r2SCAN+rVV10 run on BaCdCl4 (space group I41/a) finished: modulus of rigidity = 8 GPa, elastic modulus = 22 GPa
r2SCAN+rVV10 run on hexagonal Cd(SeH)Br (space group P6₃mc, No. 186) finished: modulus of rigidity = 5 GPa, elastic modulus = 14 GPa
r2SCAN meta-GGA run on cubic V₂MoOs (space group Fm-3m, No. 225) finished: modulus of rigidity = 140 GPa, elastic modulus = 360 GPa
r2SCAN meta-GGA run on orthorhombic Y₃CuGe₃ (space group Imm2, No. 44) finished: modulus of rigidity = 56 GPa, elastic modulus = 137 GPa
r2SCAN+rVV10 run on monoclinic TeBrCl (space group P2₁/c, No. 14) finished: modulus of rigidity = 9 GPa, elastic modulus = 21 GPa
r2SCAN meta-GGA run on orthorhombic HfCu₅Al₇ (space group Imm2, No. 44) finished: modulus of rigidity = 82 GPa, elastic modulus = 204 GPa
r2SCAN+rVV10 run on monoclinic BiCdS₂Br (space group C2/m, No. 12) finished: modulus of rigidity = 23 GPa, elastic modulus = 59 GPa
r2SCAN+rVV10 run on AgSn2Sb3 (space group Cc) finished: modulus of rigidity = 18 GPa, elastic modulus = 47 GPa